Computed values

Q: What does RPBE ΔSCF on r2SCAN+rVV10 geometries give for a surface Ru atom (bonded to 6 Al and 4 Ru, and to Ti of the adsorbate; level with the adsorbate-free surface's top heavy atom) beside reacted TiBr4 (split into Br3Ti (on Al and Ru) and Br (on Ru)) on clean RuAl(110) surface (θ = 1.00 nm⁻²) (remark: its lab check passed, but had no case like this; its calibration, in a metal, may not carry over; other products may be lower)?
A: The ruthenium 3d5/2 electron binding energy below the Fermi level after calibration against a single experimental peak is 279.19 eV.

Task: estimate the r²SCAN result for a defect pair of an oxygen vacancy and a tin-for-hafnium substitution in monoclinic hafnia (defect charge 0, O site with CN = 3, host d(O–Hf) = 2.04–2.14 Å) (remark: such values missed their lab check).
Answer: O 1s E$_B$(defective) − E$_B$(pristine) in the initial-state picture for an atom 2.3 Å from the defect centre -0.13 eV, O 1s E$_B$(defective) − E$_B$(pristine) in the initial-state picture for an atom 2.4 Å from the defect centre -0.10 eV, O 1s E$_B$(defective) − E$_B$(pristine) in the initial-state picture for an atom 2.5 Å from the defect centre -0.09 eV, O 1s E$_B$(defective) − E$_B$(pristine) in the initial-state picture for an atom 2.6 Å from the defect centre -0.12 eV, O 1s E$_B$(defective) − E$_B$(pristine) in the initial-state picture for an atom 2.9 Å from the defect centre 0.20 eV and initial-state O 1s BE shift vs. pristine bulk (one atom at 3.0 Å from the defect center, lower-valued of 2 distinct environments there) 0.08 eV

Q: What does RPBE//rev-vdW-DF2 give for Ru(OH)* → Ru* + OH* on the Ru(10$\bar{1}$1) surface (remark: this method puts whole depositions too far uphill)?
A: The energy of reaction with all species adsorbed separately is 0.48 eV.

Q: What does ωB97M-V/SMD//B3LYP-D4 give for HF-induced splitting of Si(OSiH$_3$)(OH)$_2$-OSiH$_3$ (SiO$_2$ model cluster) at its Si–O bond under aqueous conditions (1 further explicit water, etchant at 1 mol/L, associative path) (remark: this method missed its lab check)?
A: The ΔE$_{el}$(separated reactants → reactant complex) is -24.7 kJ/mol, the electronic energy of the first transition state (Si–F bond formation with 2 hydrogen transfers) with respect to the isolated reactants is 18.7 kJ/mol, the first-intermediate (adduct) electronic energy relative to the free reactants is -34.4 kJ/mol, the E$_{el}$(TS2, 2 H transfers) − E$_{el}$(separated reactants) is 5.5 kJ/mol, the electronic energy of the addition intermediate Int2 relative to the separated-reactant asymptote is -20.0 kJ/mol and the third-step (Si–O bond scission) transition-state electronic energy relative to the reactants at infinite separation is -16.7 kJ/mol.

Q: What does transition-state theory on optB88-vdW//r2SCAN+rVV10 give for the reaction Ru(tmm)(CO)3 → Ru(tmm)(CO)2* + CO (Ru(tmm)(CO)3 = tricarbonyl(trimethylenemethane)ruthenium) at a full inhibitor layer of acetic acid (bound by AcOH + OH* → C2H3O2* + H2O; 3.4 per nm²) on amorphous SiO$_2$ with 4.1×10¹⁴ OH/cm² (1.45 nm² supercell, gas pressure 10 Pa) (remark: not checked against measurements; from a constrained structure, not a true saddle; one patch of a glass that a learned potential made; the constraint may raise the top; the slab has a lower form; with estimated vibrations)?
A: The lg(r$_{net}$ / s⁻¹) per site, competing pathways excluded, T = 150 °C is -16.6, the lg(r$_{net}$ / s⁻¹) per site, competing pathways excluded, T = 250 °C is -13.7 and the lg(r$_{net}$ / s⁻¹) per site, competing pathways excluded, T = 350 °C is -11.8.

Task: estimate the r2SCAN on HSE06 geometries result for an antimony-for-nitrogen substitution in gallium nitride (charge +1, spin 1/2, about C1 symmetry, nucleus: Ga with 3 N at 1.92 to 1.94 Å and 1 Sb at 2.41 Å, 2.41 Å from the atom with the most spin) (remark: the isotropic part lacks core polarization; in a test radical the isotropic part was over 25% off the all-electron value).
Answer: ⁶⁹Ga isotropic hyperfine coupling -41.6 MHz and ⁶⁹Ga anisotropic hyperfine parameter b (A∥ = a + 2b) 5.75 MHz

Task: estimate the r²SCAN result for a Zn atom (bonded to 4 O; 3.44 Å from the defect) at an O vacancy (charge 0; the missing O was bonded to 4 Zn; nearest metals Zn at 1.5 Å, Zn at 1.7 Å, Zn at 2.0 Å, Zn at 2.1 Å and Zn at 2.8 Å) in a-GaZnO (Ga:Zn = 1:5) (remark: such values missed their lab check; a learned potential made the glass).
Answer: ⁶⁷Zn quadrupolar coupling constant C_Q 18.7 MHz and quadrupolar asymmetry parameter η$_Q$ 0.64

Q: What does optB88-vdW//rev-vdW-DF2 give for the reaction MoF5(g) → 1/6 Mo(s) + 5/6 MoF6(g) (remark: this method missed its lab check, putting depositions too far uphill)?
A: The E$_{elec}$(products) − E$_{elec}$(reactants) is -0.53 eV, the reaction Gibbs energy at 200 °C with all gaseous species at partial pressures of 1 bar is -0.16 eV, the reaction Gibbs energy at 300 °C with all gaseous species at partial pressures of 1 bar is -0.09 eV and the reaction Gibbs energy at 400 °C with all gaseous species at partial pressures of 1 bar is -0.02 eV.